compound; case; method; remark; result
H-passivated Si0.5Ge0.5(100)-2×1 surface with one H atom per dimer atom; cell's unreacted Si-H bonds (1, held in place) around the step Si-H* + Hf(NMe2)4 → Si-Hf(NMe2)3* + HNMe2, 1.2 nm² surface cell; PBEsol Born charges; "not checked against measurements; one random arrangement of the alloy; the product may have lower forms; rough, from few k-points"; summed infrared intensity of their stretches (after the step, field normal to the surface) 8 km/mol
Si(110) with each topmost Si atom capped by a single H; cell's unreacted Si-H bonds (11, held in place) around the step Si-H* + HfCl4 → Si-HfCl3* + HCl, 1.3 nm² surface cell; PBEsol Born charges; "not checked against measurements; the product may have lower forms; rough, from few k-points"; summed infrared intensity of their stretches (after the step, field normal to the surface) 40 km/mol
β-Si3N4(0001) with 6.0 NH2 and 6.0 NH per nm²; cell's unreacted N-H bonds (18, held in place) around the step N-H* + Hf(OMe)4 → N-Hf(OMe)3* + MeOH, 1.5 nm² cell; PBEsol Born charges; "not checked against measurements; the product may have lower forms; rough, from few k-points"; summed infrared intensity of their stretches (after the step, field normal to the surface) 120 km/mol
Q³ α-cristobalite SiO2(101) surface (4.9 SiOH nm⁻²); cell's unreacted O-H bonds (5, held in place) around the step O-H* + Hf(MeCp)2Me(OMe) → O-Hf(MeCp)2(OMe)* + CH4, 1.6 nm² surface cell; PBEsol Born charges; "not checked against measurements; rough, from few k-points"; summed infrared intensity of their stretches (before the step, field normal to the surface) 34 km/mol